Simulation summary

| Formula | Case | Method | Remark | Result |
|---|---|---|---|---|
| gas-phase reaction SeH2 + H2O → SeH(OH) + H2 | - | ωB97M(2)//PBE0-D3(BJ) | not checked against measurements; the barrier from the reactants' complex may be much higher | activation enthalpy at 298 K (one step, from separated reactants) 373.8 kJ/mol |
| abstraction reaction SiH2Cl2 + CF3 → SiHCl2 + CHF3 in the gas phase | - | r²SCAN-D4//ωB97X-D3(BJ) | the same calculation in ωB97M-V missed its lab check on activation energies | activation enthalpy at 298 K (from separated reactants, doublet path) 6.5 kJ/mol |
| gas-phase reaction Si(CH3)3(NHSi(CH3)3) + SiH(OSiH3)3 → SiH(CH3)3 + Si(CH3)3(NHSi(OSiH3)3) | second reactant: a molecular model of a hydride; surface modeled: silica | PW6B95-D3(BJ)//ωB97X-D3(BJ) | not checked against measurements | activation enthalpy at 298 K (from separated reactants, singlet path) 112.0 kJ/mol |
| the gas-phase reaction Ir(MeCp)(cod) → IrH(cod) + cyclo[C(CH2)CHCHCHCH] | cod: 1,5-cyclooctadiene | CCSD(T)//PBE0-D3(BJ) | the same calculation in ωB97M-V missed its lab check on main-group barriers; the saddle lies below the separated products | activation enthalpy at 298 K (one step) 321.8 kJ/mol |
| the gas-phase protolysis Pt(CH3)2(cod) + HI → Pt(CH3)(cod)I + CH4 | cod: 1,5-cyclooctadiene | PBE0-D3(BJ)//ωB97X-D3(BJ) | the same calculation in ωB97M-V missed its lab check on activation energies | activation enthalpy at 298 K (from separated reactants, singlet path) 6.8 kJ/mol |
| gas-phase ligand exchange between WOCl4 and SiH2Cl2 to form WH(O)Cl3 and SiHCl3 | - | ωB97M-V//ωB97X-D3(BJ) | not checked against measurements | activation enthalpy at 298 K (from separated reactants, singlet path) 71.8 kJ/mol |
| gas-phase reaction CH3NH2 → CH2NH + H2 | - | RPBE//PBE0-D3(BJ) | the same calculation in ωB97M-V missed its lab check on main-group barriers | activation enthalpy at 298 K (one step) 389.1 kJ/mol |
| gas-phase reaction Ti(N(CH3)2)2Cl2 → TiH(N(CH3)2)Cl2 + CH3NCH2 | - | r²SCAN-D4//PBE0-D3(BJ) | the same calculation in ωB97M-V missed its lab check on main-group barriers; the saddle lies below the separated products | activation enthalpy at 298 K (one step) 205.0 kJ/mol |
| insertion SiH2Cl2(g) + SiF2(g) → SiH2ClSiClF2(g) | - | CCSD(T)//ωB97X-D3(BJ) | the same calculation in ωB97M-V missed its lab check on activation energies | activation enthalpy at 298 K (from separated reactants, singlet path) 63.5 kJ/mol |
| homogeneous gas reaction in which RhCl(PF3)2 oxidatively adds N2H4 to afford Rh(NH2)2Cl(PF3)2 | - | PBE0-D3(BJ)//ωB97X-D3(BJ) | the same calculation in ωB97M-V missed its lab check on activation energies; a structure keeps a stray imaginary mode | activation enthalpy at 298 K (from separated reactants, triplet path) 138.1 kJ/mol |
| gas-phase reaction GeMe3(nPr) → GeHMe3 + propene | - | r²SCAN-D4//PBE0-D3(BJ) | not checked against measurements | activation enthalpy at 298 K (one step) 353.4 kJ/mol |
| gas-phase reaction WOCl4 + H2O → WOCl3(OH) + HCl | - | ωB97M(2)//PBE0-D3(BJ) | not checked against measurements; the barrier from the reactants' complex may be much higher | activation enthalpy at 298 K (one step, from separated reactants) 16.2 kJ/mol |
| gas-phase silylation reaction SiH2Cl2 + SiHCl3 → SiHCl2SiCl3 + H2 | - | PW6B95-D3(BJ)//ωB97X-D3(BJ) | not checked against measurements | activation enthalpy at 298 K (from separated reactants, singlet path) 263.6 kJ/mol |
| gas-phase reaction AsH2(NHMe) → AsH3 + HN=CH2 | - | ωB97M-V//PBE0-D3(BJ) | not checked against measurements | activation enthalpy at 298 K (one step) 279.7 kJ/mol; Gibbs energy of activation at 298 K and 1 bar (one step) 281 kJ/mol; Gibbs energy of activation at 500 K and 1 bar (one step) 283 kJ/mol; Gibbs energy of activation at 700 K and 1 bar (one step) 284 kJ/mol |
| the gas-phase reaction Sc(N(CH3)2)3 → ScH(N(CH3)2)2 + CH3NCH2 | - | rev-vdW-DF2//PBE0-D3(BJ) | the same calculation in ωB97M-V missed its lab check on main-group barriers; the saddle lies below the separated products | activation enthalpy at 298 K (one step) 96.2 kJ/mol |
| gas-phase reaction Ru(chd)(CO)2 + HOSiH2OSiH2OH → RuH(OSiH2OSiH2OH)(chd)(CO)2 | second reactant: a molecular model of a pair of neighbouring silanols; surface modeled: silica; chd: 1,3-cyclohexadiene | PBE0-D3(BJ)//ωB97X-D3(BJ) | not checked against measurements; a proton relay through the neighboring OH wasn't searched, and can be far lower | activation enthalpy at 298 K (from separated reactants, singlet path) 70.0 kJ/mol |